Calculated properties

Task: estimate the r2SCAN+rVV10 result for a (0001)-oriented surface of rhombohedral TaNS [R3̄m, no. 166] (outermost layer S, subsurface Ta).
Answer: surface energy per unit area 0.2 J/m^2

Task: estimate the r2SCAN meta-GGA result for a (201)-oriented surface of tetragonal hafnium silicide Hf₃Si₂ [P4/mbm, no. 127] (outermost layer Si, subsurface Hf).
Answer: surface energy per unit area 2.1 J/m^2

Task: estimate the r2SCAN meta-GGA result for a (210)-oriented surface of orthorhombic rhenium iron phosphide ReFeP [Pnma, no. 62] (outermost layer P, subsurface Re).
Answer: surface energy per unit area 2.4 J/m^2

Q: What does r2SCAN+U give for a (010)-oriented surface of monoclinic barium calcium iron fluoride BaCaFeF₇ [P2/c, no. 13] (outermost layer a half layer of F, subsurface 2 F)?
A: The surface energy per unit area is 0.5 J/m^2.